Computed values

orthorhombic titanium hafnium vanadium oxide (TiHf2VO8) (space group #21), +1% biaxial strain in the (100) plane by HSE12 => maximum spin magnetic moment on a single atom 0.882 μ_B
monoclinic BaTa2Se2S4 (space group #8), at 0.5 GPa by GW (G0W0@PBEsol) => theoretical energy band gap 1.92 eV
orthorhombic ScBN2 (space group #39) by rSCAN (remark: doubtful: it includes the strain energy of another functional's geometry) => enthalpy of formation -1.41 eV/atom
tetragonal TaGeBi (space group #129), on the lattice of TaGeSb by DFT-LDA => average DOS within approximately ±0.2 eV of the Fermi level 0.306 states/eV per atom